First-principles data

## filled beta-cristobalite-type CsN2Ta
LDA results
lowest optical-branch frequency at the BZ center (negative for an imaginary mode): -133.0 1/cm

## ordered In0.5Ga0.5P0.5Sb0.5 in R3m, rhombohedral, lattice parameters set to InAlPSb values
r2SCAN results
lowest optical-branch frequency at the BZ center (negative for an imaginary mode): 34.85 1/cm

## hexagonal close-packed ruthenium, uniaxial [1-100] strain of +2%, laterally clamped
r2SCAN results
remark: doubtful: the k-mesh, or the interpolation on it, may be too coarse
lowest optical-branch frequency at the BZ center (negative for an imaginary mode): 190.8 1/cm

## Bi3BrO4 in P4/mmm, tetragonal
MACE-MPA-0 (machine-learned potential) results
lowest optical-branch frequency at the BZ center (negative for an imaginary mode): 48.09 1/cm

## Cl2SSr2 in R-3m, rhombohedral
vdW-DF-cx results
lowest optical-branch frequency at the BZ center (negative for an imaginary mode): 70.78 1/cm

## ordered CuGa0.5Al0.5 in C2/m, monoclinic
PBEsol results
lowest optical-branch frequency at the BZ center (negative for an imaginary mode): 102.8 1/cm

## Heusler Co2MnSn, under biaxial strain of -3% in the (001) plane
PET-OMat-S (machine-learned potential) results
lowest optical-branch frequency at the BZ center (negative for an imaginary mode): 191.5 1/cm

## Ba2O5Sc2 in P4/mmm, tetragonal
LDA results
lowest optical-branch frequency at the BZ center (negative for an imaginary mode): 77.06 1/cm

## CuHf in P4/nmm, tetragonal, lattice parameters set to HfPd values
r2SCAN results
lowest optical-branch frequency at the BZ center (negative for an imaginary mode): 106.4 1/cm

## AgAlS4Si in I-4, tetragonal
PBEsol results
lowest optical-branch frequency at the BZ center (negative for an imaginary mode): 64.84 1/cm
average electronic part of the relative permittivity: 5.731
orientationally averaged refractive index in the long-wavelength limit: 2.394
optical birefringence (extraordinary minus ordinary): -0.002

## PtNi2Cu3 in P-6m2
r2SCAN results
lowest optical-branch frequency at the BZ center (negative for an imaginary mode): 45.13 1/cm

## BaEu4Y in P4/mmm
PBEsol results
lowest optical-branch frequency at the BZ center (negative for an imaginary mode): 33.76 1/cm

## Fe2CoPtNi2 in P4mm, -2.4% biaxial strain in the (110) plane, other dimensions held
r2SCAN results
lowest optical-branch frequency at the BZ center (negative for an imaginary mode): -173.6 1/cm

## C2Ge2Ti3V in P3m1, trigonal
HSE06 results
lowest optical-branch frequency at the BZ center (negative for an imaginary mode): 102.2 1/cm

## Ag2BaMgO8V2 in P-3, trigonal
PET-OMAD-S (machine-learned potential) results
lowest optical-branch frequency at the BZ center (negative for an imaginary mode): 25.68 1/cm

## Ir2PtTi3 in P4/mmm, tetragonal
PBEsol results
lowest optical-branch frequency at the BZ center (negative for an imaginary mode): 65.65 1/cm